We ran GGA-PBEsol on trigonal ordered Ge1.5Si1.5N4 in #159 and found that its average high-frequency dielectric constant is 4.712 and its n_avg (long-wavelength limit, mean over directions) is 2.171.
We ran GGA-PBEsol on cubic ordered Cs0.25Rb0.75H in #221 and found that its average high-frequency dielectric constant is 3.044, its n_avg (long-wavelength limit, mean over directions) is 1.745 and its extraordinary minus ordinary refractive index is 0.000.
We ran GGA-PBEsol on YLuSc2O6 in R3 and found that its average high-frequency dielectric constant is 4.572, its n_avg (long-wavelength limit, mean over directions) is 2.138 and its extraordinary minus ordinary refractive index is -0.071.
When tetragonal ordered Hf0.25Zr0.25Ti0.5O2 in #119 is calculated with GGA-PBE, the average high-frequency dielectric constant is 5.077.
We ran r2SCAN meta-GGA on TlAlF4 in P4/mmm and found that its average high-frequency dielectric constant is 2.698, its n_avg (long-wavelength limit, mean over directions) is 1.643 and its extraordinary minus ordinary refractive index is -0.105.
When monoclinic Hf2TiGeO8 in #3 is calculated with GGA-PBEsol, the average high-frequency dielectric constant is 4.731 and the n_avg (long-wavelength limit, mean over directions) is 2.175.
When Na3AuO in Pm-3m is calculated with GGA-PBEsol (remark: doubtful), the average high-frequency dielectric constant is 6.582.
We ran GGA-PBEsol on cubic TiPtSi in #216 (remark: doubtful) and found that its average high-frequency dielectric constant is 17.99 and its n_avg (long-wavelength limit, mean over directions) is 4.241.
We ran DFT-LDA on ferroelectric LiTaO3 and found that its average high-frequency dielectric constant is 5.243, its n_avg (long-wavelength limit, mean over directions) is 2.290 and its extraordinary minus ordinary refractive index is 0.041. When it is measured, the electronic permittivity is 4.73 (single crystal, at 500 nm, in the basal plane, square of index near 500 nm, not long-wavelength limit), the refractive index is 2.175 (single crystal, at 589 nm) and the size of the birefringence is 0.002 (at 632.8 nm).
We ran GGA-PBE on Sr2Bi2O4BrCl in Amm2 and found that its average high-frequency dielectric constant is 4.202 and its n_avg (long-wavelength limit, mean over directions) is 2.050.
We ran GGA-PBEsol on 3C-SiC in #216 (remark: doubtful) and found that its average high-frequency dielectric constant is 7.069 and its n_avg (long-wavelength limit, mean over directions) is 2.659. When SiC (F-43m) is measured, the electronic permittivity is 6.52 (3C, 300 K) and the refractive index is 2.65 (cubic, at 589 nm).
When orthorhombic ordered AlP0.75As0.25 in #38 is calculated with GGA-PBEsol, the average high-frequency dielectric constant is 8.611 and the n_avg (long-wavelength limit, mean over directions) is 2.934.
We ran GGA-PBEsol on cubic Cu3TaSe4 in #215 and found that its average high-frequency dielectric constant is 7.426, its n_avg (long-wavelength limit, mean over directions) is 2.725 and its extraordinary minus ordinary refractive index is 0.000.
We ran GGA-PBE on orthorhombic ordered Ba0.5Sr0.5FCl in #74 and found that its average high-frequency dielectric constant is 2.886 and its n_avg (long-wavelength limit, mean over directions) is 1.699.
When tetragonal SiGe2N4 in #122 is calculated with AM05, the average high-frequency dielectric constant is 5.392, the n_avg (long-wavelength limit, mean over directions) is 2.322 and the extraordinary minus ordinary refractive index is -0.009.
When cubic Sr2ZnTeO6 in #225 is calculated with GGA-PBEsol (remark: doubtful), the average high-frequency dielectric constant is 4.391 and the n_avg (long-wavelength limit, mean over directions) is 2.096.